Calculated properties

WNb3 (space group No. 225) by DFT-r2SCAN => reflectance at 450 nm 55 %, reflectance at 550 nm 56 %, reflectance at 633 nm 57 %, reflectance at 650 nm 58 %
BaZn2GaAl (space group I4mm) by DFT-r2SCAN => reflectance at 450 nm 52 %, reflectance at 550 nm 54 %, reflectance at 633 nm 52 %, reflectance at 650 nm 50 %
Zn2Pt8Si (space group No. 12) by DFT-r2SCAN => reflectance at 450 nm 57 %, reflectance at 550 nm 61 %, reflectance at 633 nm 62 %, reflectance at 650 nm 62 %
NiAuAl (space group I4mm) by DFT-r2SCAN => reflectance at 450 nm 41 %, reflectance at 550 nm 54 %, reflectance at 633 nm 66 %, reflectance at 650 nm 67 %
VOs (space group Pm-3m) by DFT-r2SCAN => reflectance at 450 nm 54 %, reflectance at 550 nm 58 %, reflectance at 633 nm 53 %, reflectance at 650 nm 54 %
SnAu3Mg2 (space group No. 123) by DFT-r2SCAN => reflectance at 450 nm 78 %, reflectance at 550 nm 78 %, reflectance at 633 nm 82 %, reflectance at 650 nm 82 %
Nb3HfCa3N8 (space group No. 166) by DFT-r2SCAN => reflectance at 450 nm 38 %, reflectance at 550 nm 33 %, reflectance at 633 nm 26 %, reflectance at 650 nm 25 %
NbTi2Sc3N6 (space group No. 12) by DFT-r2SCAN => reflectance at 450 nm 18 %, reflectance at 550 nm 36 %, reflectance at 633 nm 66 %, reflectance at 650 nm 69 %
Pd3Ca (space group No. 166) by DFT-r2SCAN => reflectance at 450 nm 51 %, reflectance at 550 nm 60 %, reflectance at 633 nm 63 %, reflectance at 650 nm 63 %
YbTa2B6 (space group P6/mmm) by DFT-r2SCAN => reflectance at 450 nm 51 %, reflectance at 550 nm 50 %, reflectance at 633 nm 53 %, reflectance at 650 nm 54 %
BaPd4BiAs2 (space group P4/mmm) by DFT-r2SCAN => reflectance at 450 nm 40 %, reflectance at 550 nm 53 %, reflectance at 633 nm 64 %, reflectance at 650 nm 66 %
Y4C (space group No. 164) by DFT-r2SCAN => reflectance at 450 nm 39 %, reflectance at 550 nm 44 %, reflectance at 633 nm 45 %, reflectance at 650 nm 45 %
Ca4PdPt (space group P4/mmm) by DFT-r2SCAN => reflectance at 450 nm 44 %, reflectance at 550 nm 73 %, reflectance at 633 nm 68 %, reflectance at 650 nm 67 %
RhTl2Br6 (space group No. 225) by r2SCAN+rVV10 => reflectance at 450 nm 28 %, reflectance at 550 nm 25 %, reflectance at 633 nm 21 %, reflectance at 650 nm 20 %
Ga4RhRu2Y (space group No. 166) by DFT-r2SCAN => reflectance at 450 nm 47 %, reflectance at 550 nm 53 %, reflectance at 633 nm 53 %, reflectance at 650 nm 53 %
InAgPt2 (space group No. 65) by DFT-r2SCAN => reflectance at 450 nm 51 %, reflectance at 550 nm 56 %, reflectance at 633 nm 60 %, reflectance at 650 nm 60 %